DFT results

| Crystal | Space group | Case | Theory | Remark | Result |
|---|---|---|---|---|---|
| indium gallium zinc oxide InGaZnO4 | #10 | native O interstitial, Ga and Zn ordered in rows, charge +1, spin 1/2, about Cs symmetry, nucleus: In with 6 O at 2.16 to 2.24 Å, 4.64 Å from the atom with the most spin | HSE06 | the state is in doubt | NQCC of ¹¹⁵In 189 MHz; η 0.54; spin-up minus spin-down electron count in the atom's Voronoi cell -0.001 electrons |
| bixbyite In2O3 | Ia-3 | vacancy of O, charge +1, spin 1/2, about C1 symmetry, nucleus: In with 6 O at 2.17 to 2.28 Å, 3.36 Å from the atom with the most spin | DD-PBE0 on HSE06 geometries | probably depends on the cell's size | NQCC of ¹¹⁵In 174 MHz; spin-up minus spin-down electron count in the atom's Voronoi cell 0.007 electrons |